α-AlF$_{3}$(01$\bar{1}$2), six-coordinated site, ligand transfer F* + SiCl4 → Cl* + SiFCl3, which hands Cl to a top Al atom (originally bonded to 6 F; already with 2 Cl in place of as many F), simulation cell with a 1.92 nm² cross-section parallel to the surface
functional: r²SCAN+rVV10
remark: the saddle covers only part of the step
chlorine-aluminum distance in the transition-state geometry, for the bond that forms: 3.83 Å
silicon-fluorine distance in the transition-state geometry, for the bond that forms: 4.19 Å
Si-Cl separation at the saddle point (bond broken in the reaction): 2.85 Å
r‡(F-Al), shorter of two cleaved bonds: 1.76 Å
F–Al distance at the saddle point, longer of two bonds broken by the reaction: 1.82 Å
ω$_{imag}$ at the TS, lower bound on its absolute value: 129 cm^-1